DFT results

Calculations on orthorhombic chromium hexacarbonyl [No. 62] with LAK yield a formation energy from the elements of -0.7 eV/atom.

Calculations on RuB2-type osmium diboride with revPBE yield a formation energy from the elements of -0.2 eV/atom.